Calculated properties

Q: What does RPBE on rescaled r²SCAN geometries give for an unsupported Ø 0.61 nm nanowire with [110] axial orientation, made of ZrN (Fm-3m) (8 atoms per repeat, as Zr4N4) (remark: this method missed its lab check on elements' work functions; counted from a Fermi level inside its gap)?
A: The WF is 3.15 eV.

Task: estimate the r²SCAN+rVV10 result for a coherently strained Fe film on bare ZrN(100) (2 monolayers).
Answer: work function (WF) 3.80 eV, closest film–substrate contact to N, first film layer 1.99 Å, atoms-in-molecules (AIM) charge per atom of the first layer -0.06 e, surface-layer spin moment per atom, magnitude, from Hirshfeld analysis 3.15 Bohr magnetons and E$_d$ − E$_F$ of the surface layer -1.34 eV

Q: What does rev-vdW-DF2 give for F-adatom-covered ε-TaN(10-11) (N-terminated) (1.12 nm² cell) (remark: the surface itself rearranges; at best metastable in rev-vdW-DF2; lies above a mixture of thinner and denser layers in rev-vdW-DF2)?
A: The φ (coverage 16.1 nm⁻²) is 6.48 eV and the average QTAIM (Bader) charge per adsorbate at 16.1 nm⁻² is -0.66 e.

Q: What does rev-vdW-DF2 give for CN* on Ni/Si-terminated NiSi(111) (1.16 nm² cell) (remark: the surface itself rearranges)?
A: The φ (coverage 8.6 nm⁻²) is 7.95 eV, the average QTAIM (Bader) charge per adsorbate at 8.6 nm⁻² is -1.07 e, the φ (coverage 10.4 nm⁻²) is 8.36 eV and the average QTAIM (Bader) charge per adsorbate at 10.4 nm⁻² is -1.05 e.

Task: estimate the rev-vdW-DF2 result for an adlayer of tmm on Ru(10-15) (1.35 nm² cell, tmm: trimethylenemethane) (remark: a forced packing, past saturation).
Answer: φ (coverage 4.4 nm⁻²) 4.19 eV, average QTAIM (Bader) charge per adsorbate at 4.4 nm⁻² -0.50 e, φ (coverage 5.2 nm⁻²) 4.37 eV and average QTAIM (Bader) charge per adsorbate at 5.2 nm⁻² -0.47 e

Task: estimate the r²SCAN+rVV10 result for Cu(110) + 11.2 N/nm² (adsorbed on the bare surface) (0.72 nm² cell) (remark: a rebuilt layer, which a real surface needn't reach; this method missed its lab check on level shifts).
Answer: work function (WF) 4.85 eV and work function shift with respect to the unmodified surface 0.31 eV

Q: What does RPBE on rescaled PBEsol geometries give for an unsupported Ø 0.45 nm nanowire with [0001] axial orientation, made of Co (P6$_3$/mmc) (6 atoms per repeat) (remark: this method missed its lab check on elements' work functions)?
A: The WF is 4.04 eV.

Q: What does r²SCAN+rVV10 give for an inhibitor layer of pyridine (bound by pyridine → C5H4N* + ½ H2) on Pt (111), bare (1.67 nm² cell, 0.6 molecules per nm²)?
A: The surface work function is 4.87 eV.

Q: What does rev-vdW-DF2 give for C$_6$H$_6$/t-MoSi$_2$(112), Si-terminated surface (1.24 nm² cell) (remark: the surface itself rearranges; at best metastable in rev-vdW-DF2; a forced packing, past saturation; lies above a mixture of thinner and denser layers in rev-vdW-DF2)?
A: The φ (coverage 2.4 nm⁻²) is 4.13 eV and the average QTAIM (Bader) charge per adsorbate at 2.4 nm⁻² is -1.06 e.

Q: What does r²SCAN+rVV10 give for a pseudomorphic Co film on Ti(0001) (2 monolayers) (remark: the slab's magnetism may be an artefact)?
A: The work function (WF) is 4.26 eV, the closest film–substrate contact to Ti, first film layer is 2.51 Å, the surface-layer spin moment per atom, magnitude, from Hirshfeld analysis is 2.09 Bohr magnetons and the E$_d$ − E$_F$ of the surface layer is -1.76 eV.

Q: What does RPBE on rescaled r²SCAN geometries give for an unsupported 0.84-nm-thick nanosheet with (111) faces, made of PtAl (P2$_1$3) (12 atomic layers, unlike faces with the top one Pt-terminated and cut 0.87 Å above the next Al layer) (remark: this method missed its lab check on elements' work functions)?
A: The average work function of the top and bottom surfaces is 4.53 eV.

Q: What does PBEsol on rescaled r²SCAN geometries give for an unsupported Ø 0.63 nm nanowire with [110] axial orientation, made of Nb (Im-3m) (8 atoms per repeat) (remark: this method missed its lab check on elements' work functions)?
A: The WF is 3.72 eV.